Calculated properties

a collision-limit estimate on PBE0-D3(BJ) run on gas-phase reaction Bi(SiH3)Cl2 → BiCl2 + SiH3 (remark: not checked against measurements) finished: log₁₀ of the upper-bound high-pressure-limit rate coefficient in s⁻¹ at 200 °C = -3.8, log₁₀ of the upper-bound high-pressure-limit rate coefficient in s⁻¹ at 300 °C = 0.0, log₁₀ of the upper-bound high-pressure-limit rate coefficient in s⁻¹ at 400 °C = 2.6
a collision-limit estimate on PBE0-D3(BJ) run on gas-phase reaction Ga(iPr)3 → Ga(iPr)2 + iPr (remark: not checked against measurements) finished: log₁₀ of the upper-bound high-pressure-limit rate coefficient in s⁻¹ at 200 °C = -7.5, log₁₀ of the upper-bound high-pressure-limit rate coefficient in s⁻¹ at 300 °C = -2.6, log₁₀ of the upper-bound high-pressure-limit rate coefficient in s⁻¹ at 400 °C = 0.9
a collision-limit estimate on ωB97M(2)//PBE0-D3(BJ) run on gas-phase reaction [AlH2(OEt)]2 → 2 AlH2(OEt) (remark: not checked against measurements) finished: log₁₀ of the upper-bound high-pressure-limit rate coefficient in s⁻¹ at 200 °C = -6.9, log₁₀ of the upper-bound high-pressure-limit rate coefficient in s⁻¹ at 300 °C = -2.2, log₁₀ of the upper-bound high-pressure-limit rate coefficient in s⁻¹ at 400 °C = 1.1
a collision-limit estimate on CCSD(T)//PBE0-D3(BJ) run on gas-phase reaction Ge(dmap)2 → Ge(dmap) + dmap, dmap: 1-dimethylamino-2-propoxo (remark: not checked against measurements) finished: log₁₀ of the upper-bound high-pressure-limit rate coefficient in s⁻¹ at 200 °C = -23.9, log₁₀ of the upper-bound high-pressure-limit rate coefficient in s⁻¹ at 300 °C = -16.0, log₁₀ of the upper-bound high-pressure-limit rate coefficient in s⁻¹ at 400 °C = -10.4
a collision-limit estimate on CCSD(T)//PBE0-D3(BJ) run on the gas-phase reaction ZnH(tBu) → ZnH + tBu (remark: not checked against measurements) finished: log₁₀ of the upper-bound high-pressure-limit rate coefficient in s⁻¹ at 200 °C = -11.2, log₁₀ of the upper-bound high-pressure-limit rate coefficient in s⁻¹ at 300 °C = -6.0, log₁₀ of the upper-bound high-pressure-limit rate coefficient in s⁻¹ at 400 °C = -2.4
a collision-limit estimate on r2SCAN-D4//PBE0-D3(BJ) run on gas-phase reaction InCl2(hfac) → InCl2 + hfac, hfac: hexafluoroacetylacetonato (remark: not checked against measurements) finished: log₁₀ of the upper-bound high-pressure-limit rate coefficient in s⁻¹ at 200 °C = -18.4, log₁₀ of the upper-bound high-pressure-limit rate coefficient in s⁻¹ at 300 °C = -11.5, log₁₀ of the upper-bound high-pressure-limit rate coefficient in s⁻¹ at 400 °C = -6.7
a collision-limit estimate on ωB97M-V//PBE0-D3(BJ) run on gas-phase reaction GeH2(NH3) → GeH2 + NH3 (remark: not checked against measurements) finished: log₁₀ of the upper-bound high-pressure-limit rate coefficient in s⁻¹ at 200 °C = 6.8, log₁₀ of the upper-bound high-pressure-limit rate coefficient in s⁻¹ at 300 °C = 8.5, log₁₀ of the upper-bound high-pressure-limit rate coefficient in s⁻¹ at 400 °C = 9.7
a collision-limit estimate on r2SCAN-D4//PBE0-D3(BJ) run on the gas-phase reaction GaCl2(OH) → GaCl(OH) + Cl (remark: not checked against measurements) finished: log₁₀ of the upper-bound high-pressure-limit rate coefficient in s⁻¹ at 200 °C = -27.6, log₁₀ of the upper-bound high-pressure-limit rate coefficient in s⁻¹ at 300 °C = -19.8, log₁₀ of the upper-bound high-pressure-limit rate coefficient in s⁻¹ at 400 °C = -14.4
a collision-limit estimate on r2SCAN-D4//PBE0-D3(BJ) run on gas-phase reaction TaF5(OH2) → TaF5 + H2O (remark: not checked against measurements) finished: log₁₀ of the upper-bound high-pressure-limit rate coefficient in s⁻¹ at 200 °C = 7.1, log₁₀ of the upper-bound high-pressure-limit rate coefficient in s⁻¹ at 300 °C = 8.7, log₁₀ of the upper-bound high-pressure-limit rate coefficient in s⁻¹ at 400 °C = 9.8
a collision-limit estimate on PBE0-D3(BJ) run on the gas-phase reaction SnMe3(OCH2CF3) → SnMe3 + OCH2CF3 (remark: not checked against measurements) finished: log₁₀ of the upper-bound high-pressure-limit rate coefficient in s⁻¹ at 200 °C = -18.6, log₁₀ of the upper-bound high-pressure-limit rate coefficient in s⁻¹ at 300 °C = -11.9, log₁₀ of the upper-bound high-pressure-limit rate coefficient in s⁻¹ at 400 °C = -7.2
a collision-limit estimate on ωB97M-V//PBE0-D3(BJ) run on the gas-phase reaction Cu(allyl)2 → Cu(allyl) + allyl (remark: not checked against measurements) finished: log₁₀ of the upper-bound high-pressure-limit rate coefficient in s⁻¹ at 200 °C = 3.6, log₁₀ of the upper-bound high-pressure-limit rate coefficient in s⁻¹ at 300 °C = 6.3, log₁₀ of the upper-bound high-pressure-limit rate coefficient in s⁻¹ at 400 °C = 8.1
a collision-limit estimate on ωB97M(2)//PBE0-D3(BJ) run on gas-phase reaction [GaH2(OMe)]2 → 2 GaH2(OMe) (remark: not checked against measurements) finished: log₁₀ of the upper-bound high-pressure-limit rate coefficient in s⁻¹ at 200 °C = -1.6, log₁₀ of the upper-bound high-pressure-limit rate coefficient in s⁻¹ at 300 °C = 2.1, log₁₀ of the upper-bound high-pressure-limit rate coefficient in s⁻¹ at 400 °C = 4.6
a collision-limit estimate on r2SCAN-D4//PBE0-D3(BJ) run on gas-phase reaction [Cd(OH)2]2 → 2 Cd(OH)2 (remark: not checked against measurements; a structure keeps a stray imaginary mode) finished: log₁₀ of the upper-bound high-pressure-limit rate coefficient in s⁻¹ at 200 °C = 2.6, log₁₀ of the upper-bound high-pressure-limit rate coefficient in s⁻¹ at 300 °C = 5.3, log₁₀ of the upper-bound high-pressure-limit rate coefficient in s⁻¹ at 400 °C = 7.1
a collision-limit estimate on PBE0-D3(BJ) run on the gas-phase reaction [Pb(OMe)2]2 → 2 Pb(OMe)2 (remark: not checked against measurements) finished: log₁₀ of the upper-bound high-pressure-limit rate coefficient in s⁻¹ at 200 °C = 1.2, log₁₀ of the upper-bound high-pressure-limit rate coefficient in s⁻¹ at 300 °C = 4.5, log₁₀ of the upper-bound high-pressure-limit rate coefficient in s⁻¹ at 400 °C = 6.7
a collision-limit estimate on ωB97M-V//PBE0-D3(BJ) run on gas-phase reaction HfPh4 → HfPh3 + Ph (remark: not checked against measurements) finished: log₁₀ of the upper-bound high-pressure-limit rate coefficient in s⁻¹ at 200 °C = -22.8, log₁₀ of the upper-bound high-pressure-limit rate coefficient in s⁻¹ at 300 °C = -15.3, log₁₀ of the upper-bound high-pressure-limit rate coefficient in s⁻¹ at 400 °C = -10.0
a collision-limit estimate on ωB97M-V//PBE0-D3(BJ) run on gas-phase reaction NbF4(OMe) → NbF4 + OMe (remark: not checked against measurements) finished: log₁₀ of the upper-bound high-pressure-limit rate coefficient in s⁻¹ at 200 °C = -21.1, log₁₀ of the upper-bound high-pressure-limit rate coefficient in s⁻¹ at 300 °C = -14.1, log₁₀ of the upper-bound high-pressure-limit rate coefficient in s⁻¹ at 400 °C = -9.1
a collision-limit estimate on ωB97M(2)//PBE0-D3(BJ) run on gas-phase reaction TaCl2(NMe2)3 → TaCl(NMe2)3 + Cl (remark: not checked against measurements) finished: log₁₀ of the upper-bound high-pressure-limit rate coefficient in s⁻¹ at 200 °C = -28.1, log₁₀ of the upper-bound high-pressure-limit rate coefficient in s⁻¹ at 300 °C = -20.2, log₁₀ of the upper-bound high-pressure-limit rate coefficient in s⁻¹ at 400 °C = -14.7
a collision-limit estimate on ωB97M(2)//PBE0-D3(BJ) run on gas-phase reaction [Ga(vinyl)Cl2]2 → 2 Ga(vinyl)Cl2 (remark: not checked against measurements) finished: log₁₀ of the upper-bound high-pressure-limit rate coefficient in s⁻¹ at 200 °C = 9.1, log₁₀ of the upper-bound high-pressure-limit rate coefficient in s⁻¹ at 300 °C = 10.9, log₁₀ of the upper-bound high-pressure-limit rate coefficient in s⁻¹ at 400 °C = 12.2
a collision-limit estimate on PBE0-D3(BJ) run on the gas-phase reaction [AlMe2(NEt2)]2 → 2 AlMe2(NEt2) (remark: not checked against measurements) finished: log₁₀ of the upper-bound high-pressure-limit rate coefficient in s⁻¹ at 200 °C = -3.3, log₁₀ of the upper-bound high-pressure-limit rate coefficient in s⁻¹ at 300 °C = 0.9, log₁₀ of the upper-bound high-pressure-limit rate coefficient in s⁻¹ at 400 °C = 3.7
a collision-limit estimate on PBE0-D3(BJ) run on gas-phase reaction Cr(CO)5(NMe3) → Cr(CO)5 + NMe3 (remark: not checked against measurements) finished: log₁₀ of the upper-bound high-pressure-limit rate coefficient in s⁻¹ at 200 °C = 6.2, log₁₀ of the upper-bound high-pressure-limit rate coefficient in s⁻¹ at 300 °C = 8.5, log₁₀ of the upper-bound high-pressure-limit rate coefficient in s⁻¹ at 400 °C = 10.2
a collision-limit estimate on ωB97M-V//PBE0-D3(BJ) run on gas-phase reaction SiF3(NiPr2) → SiF3 + NiPr2 (remark: not checked against measurements) finished: log₁₀ of the upper-bound high-pressure-limit rate coefficient in s⁻¹ at 200 °C = -29.3, log₁₀ of the upper-bound high-pressure-limit rate coefficient in s⁻¹ at 300 °C = -20.7, log₁₀ of the upper-bound high-pressure-limit rate coefficient in s⁻¹ at 400 °C = -14.7
a collision-limit estimate on CCSD(T)//PBE0-D3(BJ) run on gas-phase reaction MgCp2(NH3) → MgCp2 + NH3 (remark: not checked against measurements) finished: log₁₀ of the upper-bound high-pressure-limit rate coefficient in s⁻¹ at 200 °C = 12.1, log₁₀ of the upper-bound high-pressure-limit rate coefficient in s⁻¹ at 300 °C = 12.8
a collision-limit estimate on CCSD(T)//PBE0-D3(BJ) run on the gas-phase reaction Pb(OH)3 → Pb(OH)2 + OH (remark: not checked against measurements) finished: log₁₀ of the upper-bound high-pressure-limit rate coefficient in s⁻¹ at 200 °C = 7.9, log₁₀ of the upper-bound high-pressure-limit rate coefficient in s⁻¹ at 300 °C = 9.4, log₁₀ of the upper-bound high-pressure-limit rate coefficient in s⁻¹ at 400 °C = 10.5
a collision-limit estimate on ωB97M(2)//PBE0-D3(BJ) run on the gas-phase reaction VO(NH2)3 → VO(NH2)2 + NH2 (remark: not checked against measurements) finished: log₁₀ of the upper-bound high-pressure-limit rate coefficient in s⁻¹ at 200 °C = -17.2, log₁₀ of the upper-bound high-pressure-limit rate coefficient in s⁻¹ at 300 °C = -11.1, log₁₀ of the upper-bound high-pressure-limit rate coefficient in s⁻¹ at 400 °C = -6.8
a collision-limit estimate on ωB97M-V//PBE0-D3(BJ) run on gas-phase reaction ZrCl3(OEt) → ZrCl3 + OEt (remark: not checked against measurements) finished: log₁₀ of the upper-bound high-pressure-limit rate coefficient in s⁻¹ at 200 °C = -33.9, log₁₀ of the upper-bound high-pressure-limit rate coefficient in s⁻¹ at 300 °C = -24.6, log₁₀ of the upper-bound high-pressure-limit rate coefficient in s⁻¹ at 400 °C = -18.1
a collision-limit estimate on PBE0-D3(BJ) run on gas-phase reaction CoCl3 → CoCl2 + Cl (remark: not checked against measurements) finished: log₁₀ of the upper-bound high-pressure-limit rate coefficient in s⁻¹ at 200 °C = -5.0, log₁₀ of the upper-bound high-pressure-limit rate coefficient in s⁻¹ at 300 °C = -1.4, log₁₀ of the upper-bound high-pressure-limit rate coefficient in s⁻¹ at 400 °C = 1.2
a collision-limit estimate on ωB97M-V//PBE0-D3(BJ) run on gas-phase reaction [LuEt3]2 → 2 LuEt3 (remark: not checked against measurements) finished: log₁₀ of the upper-bound high-pressure-limit rate coefficient in s⁻¹ at 200 °C = -5.7, log₁₀ of the upper-bound high-pressure-limit rate coefficient in s⁻¹ at 300 °C = -1.3, log₁₀ of the upper-bound high-pressure-limit rate coefficient in s⁻¹ at 400 °C = 1.8
a collision-limit estimate on r2SCAN-D4//PBE0-D3(BJ) run on the gas-phase reaction Li(NMe2) → Li + NMe2 (remark: not checked against measurements) finished: log₁₀ of the upper-bound high-pressure-limit rate coefficient in s⁻¹ at 200 °C = -6.8, log₁₀ of the upper-bound high-pressure-limit rate coefficient in s⁻¹ at 300 °C = -2.8, log₁₀ of the upper-bound high-pressure-limit rate coefficient in s⁻¹ at 400 °C = 0.1
a collision-limit estimate on PBE0-D3(BJ) run on gas-phase reaction SiCl2(SMe2) → SiCl2 + Me2S (remark: not checked against measurements) finished: log₁₀ of the upper-bound high-pressure-limit rate coefficient in s⁻¹ at 200 °C = 8.5, log₁₀ of the upper-bound high-pressure-limit rate coefficient in s⁻¹ at 300 °C = 10.1, log₁₀ of the upper-bound high-pressure-limit rate coefficient in s⁻¹ at 400 °C = 11.2
a collision-limit estimate on ωB97M-V//PBE0-D3(BJ) run on gas-phase reaction Ca(Me-amd)2 → Ca(Me-amd) + Me-amd, Me-amd: N,N'-dimethylacetamidinato (remark: not checked against measurements) finished: log₁₀ of the upper-bound high-pressure-limit rate coefficient in s⁻¹ at 200 °C = -27.1, log₁₀ of the upper-bound high-pressure-limit rate coefficient in s⁻¹ at 300 °C = -18.9, log₁₀ of the upper-bound high-pressure-limit rate coefficient in s⁻¹ at 400 °C = -13.1
a collision-limit estimate on PBE0-D3(BJ) run on gas-phase reaction Ir(dmae)3 → Ir(dmae)2 + dmae, dmae: 2-dimethylaminoethoxo (remark: not checked against measurements; the functionals disagree widely) finished: log₁₀ of the upper-bound high-pressure-limit rate coefficient in s⁻¹ at 200 °C = 1.8, log₁₀ of the upper-bound high-pressure-limit rate coefficient in s⁻¹ at 300 °C = 5.5, log₁₀ of the upper-bound high-pressure-limit rate coefficient in s⁻¹ at 400 °C = 8.0
a collision-limit estimate on PBE0-D3(BJ) run on gas-phase reaction PMe2(NMe2) → PMe2 + NMe2 (remark: not checked against measurements) finished: log₁₀ of the upper-bound high-pressure-limit rate coefficient in s⁻¹ at 200 °C = -10.9, log₁₀ of the upper-bound high-pressure-limit rate coefficient in s⁻¹ at 300 °C = -5.6, log₁₀ of the upper-bound high-pressure-limit rate coefficient in s⁻¹ at 400 °C = -1.9